Simulation summary

When L12 FePd₃ is calculated with r2SCAN (remark: metallic, and in good metals electrons carry most of the heat), the bulk over shear modulus is 2.55, the longitudinal sound speed is 5.13 km/s, the transverse sound speed is 2.60 km/s, the mean sound speed is 2.92 km/s, the Debye temperature is 357 K and the minimum lattice thermal conductivity is 0.97 W/(m K).

We ran r2SCAN on hexagonal GdMgPt (space group P-62m) (remark: metallic, and in good metals electrons carry most of the heat) and found that its bulk over shear modulus is 3.19, its longitudinal sound speed is 3.60 km/s, its transverse sound speed is 1.69 km/s, its mean sound speed is 1.91 km/s, its Debye temperature is 204 K and its minimum lattice thermal conductivity is 0.50 W/(m K).

We ran r2SCAN on monoclinic K₄BaGe₃O₉ (space group C2) and found that its bulk over shear modulus is 2.03, its longitudinal sound speed is 4.74 km/s, its transverse sound speed is 2.58 km/s, its mean sound speed is 2.88 km/s, its Debye temperature is 332 K and its minimum lattice thermal conductivity is 0.82 W/(m K).

We ran r2SCAN on tetragonal ThCo₂As₂ (space group P4/nmm) (remark: metallic, and in good metals electrons carry most of the heat) and found that its bulk over shear modulus is 1.96, its longitudinal sound speed is 5.10 km/s, its transverse sound speed is 2.81 km/s, its mean sound speed is 3.13 km/s, its Debye temperature is 368 K and its minimum lattice thermal conductivity is 0.93 W/(m K).

We ran r2SCAN on ScZr2TiBi2 (space group I4mm) (remark: metallic, and in good metals electrons carry most of the heat) and found that its bulk over shear modulus is 2.91, its longitudinal sound speed is 3.62 km/s, its transverse sound speed is 1.76 km/s, its mean sound speed is 1.97 km/s, its Debye temperature is 204 K and its minimum lattice thermal conductivity is 0.48 W/(m K).

When orthorhombic MgFeCrO₄ (space group Imma) is calculated with r2SCAN+U, the bulk over shear modulus is 2.39, the longitudinal sound speed is 7.99 km/s, the transverse sound speed is 4.14 km/s, the mean sound speed is 4.64 km/s, the Debye temperature is 628 K and the minimum lattice thermal conductivity is 1.9 W/(m K).

When Co4AuAl5 (space group P4/mmm) is calculated with r2SCAN (remark: metallic, and in good metals electrons carry most of the heat), the bulk over shear modulus is 1.83, the longitudinal sound speed is 6.20 km/s, the transverse sound speed is 3.48 km/s, the mean sound speed is 3.88 km/s, the Debye temperature is 500 K and the minimum lattice thermal conductivity is 1.4 W/(m K).

We ran r2SCAN on rhombohedral Hf₂CuZn₁₆ (space group R3m) (remark: metallic, and in good metals electrons carry most of the heat) and found that its bulk over shear modulus is 1.70, its longitudinal sound speed is 4.81 km/s, its transverse sound speed is 2.76 km/s, its mean sound speed is 3.07 km/s, its Debye temperature is 375 K and its minimum lattice thermal conductivity is 0.97 W/(m K).

We ran r2SCAN+rVV10 on Sr2ZnAs2 (space group Cmc21) and found that its bulk over shear modulus is 1.69, its longitudinal sound speed is 4.22 km/s, its transverse sound speed is 2.43 km/s, its mean sound speed is 2.69 km/s, its Debye temperature is 268 K and its minimum lattice thermal conductivity is 0.56 W/(m K).

When cubic ZnNb₄Te₈ (space group F-43m) is calculated with r2SCAN+rVV10, the bulk over shear modulus is 1.73, the longitudinal sound speed is 3.87 km/s, the transverse sound speed is 2.21 km/s, the mean sound speed is 2.46 km/s, the Debye temperature is 244 K and the minimum lattice thermal conductivity is 0.51 W/(m K).

When tetragonal LaRu₂Si₂N (space group I4/mmm) is calculated with r2SCAN (remark: metallic, and in good metals electrons carry most of the heat), the bulk over shear modulus is 2.67, the longitudinal sound speed is 6.21 km/s, the transverse sound speed is 3.10 km/s, the mean sound speed is 3.48 km/s, the Debye temperature is 411 K and the minimum lattice thermal conductivity is 1.1 W/(m K).

When weberite-type Sm₃TaO₇ (space group C222₁) is calculated with r2SCAN, the bulk over shear modulus is 1.77, the longitudinal sound speed is 5.66 km/s, the transverse sound speed is 3.21 km/s, the mean sound speed is 3.57 km/s, the Debye temperature is 440 K and the minimum lattice thermal conductivity is 1.2 W/(m K).

When trigonal ordered Zr₀.₅Ti₀.₅Cr₂ (space group P-3m1) is calculated with r2SCAN (remark: metallic, and in good metals electrons carry most of the heat), the bulk over shear modulus is 2.26, the longitudinal sound speed is 5.35 km/s, the transverse sound speed is 2.82 km/s, the mean sound speed is 3.16 km/s, the Debye temperature is 386 K and the minimum lattice thermal conductivity is 1.0 W/(m K).

We ran r2SCAN on K3Cr11S18 (space group C2/m) and found that its bulk over shear modulus is 1.57, its longitudinal sound speed is 5.65 km/s, its transverse sound speed is 3.32 km/s, its mean sound speed is 3.68 km/s, its Debye temperature is 411 K and its minimum lattice thermal conductivity is 0.96 W/(m K).

We ran r2SCAN on monoclinic LaBiO₂Se (space group P2₁/m) and found that its bulk over shear modulus is 4.56, its longitudinal sound speed is 3.75 km/s, its transverse sound speed is 1.54 km/s, its mean sound speed is 1.75 km/s, its Debye temperature is 188 K and its minimum lattice thermal conductivity is 0.50 W/(m K).

We ran r2SCAN+rVV10 on AgCuAl2Te4 (space group I-4) and found that its bulk over shear modulus is 2.53, its longitudinal sound speed is 3.94 km/s, its transverse sound speed is 2.01 km/s, its mean sound speed is 2.25 km/s, its Debye temperature is 219 K and its minimum lattice thermal conductivity is 0.47 W/(m K).